Sr2PbTiO6 (space group P4/mmm) by PBEsol => CBM effective mass 0.21 m0